First-principles data

rev-vdW-DF2 run on CH₃CH₂CH₂* ⟶ CH₃CH₂CH* + H* dissociation on the mixed Ru/Si-terminated (110) facet of RuSi (CsCl type) finished: d_TS(C-H), breaking bond = 1.61 angstrom, imaginary frequency of the transition state (magnitude, rigid slab) = 766 1/cm, q_ads(TS), net Bader charge = -0.80 e, zero-point vibrational energy correction to the forward reaction barrier = -0.13 eV
CCSD(T)//ωB97X-D3(BJ) run on the gas-phase ion-pair formation e⁻ + SiH2(SMe) → SiH2⁺ + SMe⁻ + e⁻ (remark: not checked against measurements) finished: thermochemical threshold at 0 K = 9.98 eV
ωB97X-D3(BJ) run on gas-phase abstraction Ru(EtCp)(dmpd) + CH3 → Ru(cyclo[C(CHCH3)CHCHCHCH])(dmpd) + CH4, dmpd: 2,4-dimethylpentadienyl finished: ΔS‡(298 K, 1 bar) relative to separated reactants on the doublet surface = -143.0 J/(mol K), zero-point energy of the doublet transition state relative to the separated reactants = -3.2 kJ/mol
transition-state theory on r2SCAN+rVV10 run on clean (111) facet of Cu, tetrakis(dimethylamido)hafnium adsorbed on a full inhibitor layer of pivalic acid (bound by tBuCOOH → C5H9O2* + ½ H2; 3.4 per nm²), less one molecule per cell,, 1.48 nm² cell (remark: not checked against measurements; the inhibitors move aside, over an unknown barrier; with estimated vibrations) finished: Arrhenius activation energy E_a,des for desorption of the intact molecule, T = 250 °C = 1.72 eV, log10(ν_des / s⁻¹) for desorption of the intact molecule at 250 °C = 22.3, base-10 logarithm of the rate constant for desorption of the intact molecule in s⁻¹ at 150 °C = 1.8, base-10 logarithm of the rate constant for desorption of the intact molecule in s⁻¹ at 250 °C = 5.7, base-10 logarithm of the rate constant for desorption of the intact molecule in s⁻¹ at 350 °C = 8.4
DFT (r2SCAN) run on wurtzite-structure Al₀.₆₇Sc₀.₃₃N with 16.7% of its cation sites occupied by Y, (0001) film at -1% biaxial strain, one quasi-random Al24Sc16Y8N48 cell (remark: not checked against measurements) finished: static dielectric constant perpendicular to c at fixed strain = 10.57, ε_∥(0) for E ∥ c at fixed strain = 14.70
DFT (r2SCAN) run on Ta at the Σ9 (114)[1-10] symmetric tilt grain boundary in bcc Mo, substituting for Mo, 4.75 solute atoms per nm² finished: minimum Ta-Mo distance = 2.68 angstrom, net atomic charge of the Ta solute from Bader analysis = 0.84 e, expansion normal to the boundary relative to the clean boundary = 0.05 angstrom
rev-vdW-DF2//r2SCAN+rVV10 run on a-HfO₂ (6.7 OH/nm²), reaction O-H* + Hf(NMe2)4 → O-Hf(NMe2)3* + HNMe2 (Hf(NMe2)4 = tetrakis(dimethylamido)hafnium) at a full inhibitor layer of hexanethiol (bound by HexSH + OH* → C6H13S* + H2O; 4.2 per nm²), less one molecule per cell,, 1.19 nm² cell (remark: not checked against measurements; one patch of a glass that a learned potential made) finished: energy of the adsorbed products relative to the separated reactants = 0.56 eV
r2SCAN+rVV10 run on NiSi₂/Al₀.₇₅Y₀.₂₅N/NiSi₂ stack in short circuit ((0001)-oriented wurtzite film, Si-terminated (111) electrodes), 8 cation planes thick, ordered alloy with zigzag chains of the rarer cation, fluorite-type NiSi2 strained to fit the film, abrupt single-domain model (remark: not checked against measurements) finished: out-of-plane polarization P_z of the film's central structure, evaluated at zero field with the nonpolar layered hexagonal phase as the reference = 112.5 μC/cm², electric flux density at the center of the film = 111.6 μC/cm², through-thickness strain in the middle of the film relative to bulk strained to the same in-plane lattice = -0.4 %, bulk value of the average out-of-plane cation–anion polar shift = 0.57 angstrom